{"compound": "tetragonal Al1 Co1 Ni1 Ti1", "space_group": "P4mm", "method": "MACE-MPA-0 (machine-learned potential)", "heat of formation [eV/atom]": -0.5}
{"compound": "Ba3FeNiO6", "space_group": "R-3c", "method": "PBE+U", "heat of formation [eV/atom]": -2.3}
{"compound": "orthorhombic Br3 Ca2 Cl3 Cs2", "space_group": "Pmm2", "method": "r2SCAN meta-GGA", "heat of formation [eV/atom]": -2.5}
{"compound": "Cd3PbS3Se", "space_group": "P3m1", "method": "PET-MAD-S 1.6 (machine-learned potential)", "heat of formation [eV/atom]": -0.7}
{"compound": "monoclinic Ge3 O8 Sn1", "space_group": "C2/m", "method": "DFT (PBEsol)", "remark": "doubtful: it includes the strain energy of another functional's geometry", "heat of formation [eV/atom]": -1.7}
{"compound": "CdI2-type CoBr2", "system": "ferromagnetic", "method": "DFT-LDA", "heat of formation [eV/atom]": -0.7, "lab value": "CoBr2 (P-3m1): formation enthalpy = -52.8 kcal/mol (298 K)"}
{"compound": "tetragonal S5 Sb1 Ta1", "space_group": "I4mm", "method": "DFT (PBE)", "heat of formation [eV/atom]": -0.2}
{"compound": "monoclinic Ga4 S1 Se7 Tl4", "space_group": "Pm", "method": "r2SCAN+D3(BJ)", "remark": "doubtful: it includes the strain energy of another functional's geometry", "heat of formation [eV/atom]": -0.5}